## AuTe2Zr6 (space group P-62m)
r2SCAN results
bulk modulus B0: 121 GPa

## AlGa2Y2 (space group P4/mbm)
r2SCAN results
Y 4d orbital occupancy per atom: 2.0
centroid of the occupied Y 4d PDOS (EF = 0): -1.89 eV
Ga 4s orbital occupancy per atom: 1.1
centroid of the occupied Ga 4s PDOS (EF = 0): -6.51 eV
Ga 4p orbital occupancy per atom: 2.3
centroid of the occupied Ga 4p PDOS (EF = 0): -2.30 eV

## Br3Cl2Cs3Li2 (space group I4/mmm)
r2SCAN+rVV10 results
mean atomic volume: 33.4 Å³ per atom

## A-site-ordered perovskite Cu3Mn4O12Yb
r2SCAN+U results
mean atomic volume: 9.5 Å³ per atom

## Cl5FReTl2 (space group I4mm)
r2SCAN+rVV10 results
Tl 6s orbital occupancy per atom: 2.0
normalized first moment of the occupied Tl 6s projected density of states about the VBM: -3.85 eV
Tl 6p orbital occupancy per atom: 0.5
normalized first moment of the occupied Tl 6p projected density of states about the VBM: -3.46 eV
Re 5d orbital occupancy per atom: 4.9
normalized first moment of the occupied Re 5d projected density of states about the VBM: -3.26 eV

## Ir2Sc3Zn3 (space group P-62m)
r2SCAN results
electronic density of states N(EF) with SO coupling: 0.75 per eV per atom
cohesive energy per atom with spin-orbit coupling (SOC): 4.26 eV per atom

## Ni6Y3Zn5 (space group Immm)
r2SCAN results
g(EF): 0.62 per eV per atom

## AgCuF6Ni (space group P-1)
r2SCAN+U results
absolute value of eQV_zz/h at the nickel nucleus: 3.83 MHz
highest Ni NQR frequency: 2.03 MHz

## AgAlCr4Te8 (space group F-43m)
r2SCAN+rVV10 results
Ag-site Vzz: 0.00 ×10²¹ V/m²
Al-site Vzz: 0.00 ×10²¹ V/m²
Cr-site Vzz: -1.03 ×10²¹ V/m²
Cr quadrupolar asymmetry parameter ηQ: 0.00
absolute value of eQV_zz/h at the chromium nucleus: 3.75 MHz
highest Cr NQR frequency: 1.88 MHz

## H8MoNa3 (space group I-42m)
HSE06 results
calculated VBM–CBM gap: 2.98 eV

## IMo3S3 (space group R-3)
r2SCAN results
total spin moment (SOC included): 0.68 μB per formula unit

## Bi3Pd12Sc (space group P4/mmm)
r2SCAN results
product of resistivity and electron mean free path along the least favourable axis: 50.1 ×10⁻¹⁶ Ω m²

## MgPt2Si2Zn3 (space group P3m1)
r2SCAN results
real part of the dielectric constant at a wavelength of 633 nm: 7.3
imaginary dielectric function ε2(633 nm): 15

## BaCr2F9Na (space group P2_1/c)
r2SCAN+U results
hole effective mass at 5 degrees from the crystallographic c direction: 15 m₀

## LaSc8 (space group I4/mmm)
r2SCAN results
net spin moment: 0.00 μB per atom

## AgSe2 (space group C2/m)
r2SCAN+rVV10 results
Bader partial charge averaged over Ag sites: 0.35 e
Bader partial charge averaged over Se sites: -0.18 e

## Ba4Mo3O12Y (space group Immm)
r2SCAN+U results
second-order elastic constant C11: 315 GPa
second-order elastic constant C12: 83.5 GPa
second-order elastic constant C13: 80.4 GPa
second-order elastic constant C22: 316 GPa
second-order elastic constant C23: 78.6 GPa
second-order elastic constant C33: 298 GPa

## HgC4N2H4Cl2 (space group C2/m)
r2SCAN+rVV10 results
dE_g/dP: -132 meV/GPa
calculated V(dE_g/dV): 2.73 eV
calculated rate of change of the minimum vertical gap with the natural logarithm of volume: 2.00 eV
modulus of hydrostatic compression: 20.7 GPa

## B4CaSe7 (space group Pmn2_1)
r2SCAN results
calculated Eg (direct): 2.65 eV

## NiSiZn (space group Pnma)
r2SCAN results
CIE 1976 lightness: 77
CIE a*: 0.00
CIE b*: 4
colour coordinate C* (CIELAB): 4

## D019 TiCo3 (space group P63/mmc)
r2SCAN results
product of resistivity and electron mean free path along the least favourable axis: 16.0 ×10⁻¹⁶ Ω m²
transport spin polarisation: 6 %

## Mg2Pd6Ag (space group P42/mnm)
r2SCAN results
ħω_p: 3.77 eV
√⟨v_F²⟩: 4.63 ×10⁵ m/s
resistivity–mean free path product (ρλ): 20.0 ×10⁻¹⁶ Ω m²
plasma frequency along the direction where it is lowest: 2.75 eV
largest principal plasma frequency: 4.19 eV
ρ × λ (best axis): 16.8 ×10⁻¹⁶ Ω m²

## MnTiO3 (space group Cmcm)
r2SCAN+U results
Bader partial charge averaged over Mn sites: 1.56 e
Bader partial charge averaged over Ti sites: 2.29 e
Bader partial charge averaged over O sites: -1.28 e

## Hf3TaZn2 (space group P4/mmm)
r2SCAN results
absolute value of eQV_zz/h at the zinc nucleus: 0.574 MHz
highest Zn NQR frequency: 0.172 MHz

## C11H18F3NO3 (space group P2_1/m)
r2SCAN+rVV10 results
ΔEf: -0.51 eV per atom

## CoFe2V2 (space group Cmcm)
r2SCAN results
magnetic moment at the Co site: 1.72 μB

## La3Au2Ge2 (space group C2/m)
r2SCAN results
real part of the dielectric constant at a wavelength of 633 nm: 2.0
imaginary dielectric function ε2(633 nm): 17

## Cu2La3Ni7 (space group R-3m)
r2SCAN results
CIE 1976 lightness: 80
CIE a*: 2
CIE b*: 2
colour coordinate C* (CIELAB): 3

## Li4CoSnO6 (space group C2)
r2SCAN+U results
hole effective mass along the b axis: 3.2 m₀
hole effective mass at 18° from the normal to the ab plane: 3.5 m₀
hole effective mass at 18° from the a axis: 20 m₀

## Au2BaS4Si (space group I222)
r2SCAN+rVV10 results
formation energy relative to the convex hull: 29 meV per atom
E_coh: 4.35 eV per atom
mass per unit volume: 5.95 g/cc
heat of formation with spin-orbit effects included: -0.972 eV per atom

## ReCl3 (space group R-3m)
r2SCAN+rVV10 results
Re 5d orbital occupancy per atom: 5.3
normalized first moment of the occupied Re 5d projected density of states about the VBM: -3.68 eV
Cl 3p orbital occupancy per atom: 5.3
normalized first moment of the occupied Cl 3p projected density of states about the VBM: -3.54 eV

## Nb5Sn2Ta (space group P-4m2)
r2SCAN results
Ta 5d orbital occupancy per atom: 4.0
centroid of the occupied Ta 5d PDOS (EF = 0): -1.79 eV
Nb 4d orbital occupancy per atom: 4.3
centroid of the occupied Nb 4d PDOS (EF = 0): -1.78 eV
Sn 5s orbital occupancy per atom: 1.2
centroid of the occupied Sn 5s PDOS (EF = 0): -8.36 eV